Calculated properties

Crystal, Symmetry, Case, Theory, Remark, Result
(010)-oriented Ti2GaSi3 surface, Amm2, 3.6-Å-thick slab, rMS-RPBEl, doubtful: it includes the strain energy of another functional's geometry, surface energy per unit area 2.0 J/m²
Y4CoAg, C2/c, -, DFT-PBEsol, -, E_f -0.2 eV atom⁻¹
Li2SnF6, P42/mnm, "neutral H interstitial, 36-atom cell", DFT-r2SCAN, -, maximum change in position of a host atom 0.722 Å
SrLa5In6, Immm, -, DFT-r2SCAN, -, average DOS within approximately ±0.4 eV of the Fermi level 0.650 states/eV per atom
SnPtO4, -, sheet, DFT-HSE06, -, a-axis lattice constant 3.142 Å; length of lattice vector b 5.428 Å; thickness t measured between outermost atomic centres 1.935 Å
Sc4C3, I-43d, "Y-for-Sc substitution, sublattice concentration 1/32", DFT-r2SCAN, -, a-axis lattice constant 7.229 Å; average distance from the dopant site to its 3 nearest neighbors 2.383 Å; lattice volume change on a per-atom basis 1.085 %
Ga4N3P, I-42m, -, DFT-HSE06, -, computed maximum bandgap in the neighbourhood of the Fermi energy 1.752 eV; computed energy separation between the highest filled and lowest empty states 1.752 eV
In2Te, -, "(100) film, approximately 9 Å thick, with Ag on the outermost In sites", DFT-HSE06, -, average DOS within approximately ±0.2 eV of the Fermi level 0.302 states/eV per atom
Ag3Cu2Al3, P3m1, "neutral Cu on the Al site (next to 3 Ag and 9 Al), cell size N_atoms = 32", v2-sregTM, -, average DOS within approximately ±0.4 eV of the Fermi level 0.305 states/eV per atom
(110)-oriented Zr4CoAg surface, P4/mmm, 9.0-Å-thick slab, DFT-PBEsol, -, net spin moment 0.0 μB per atom
SrCa5Se6, C2/m, "(010) surface, 12.6 Å film", DFT-HSE06, -, surface energy per unit area 0.9 J/m²
(110)-oriented β-cristobalite-type germania surface, I-42d, 5.4-Å-thick slab, SCAN, doubtful: it includes the strain energy of another functional's geometry, surface energy per unit area 1.6 J/m²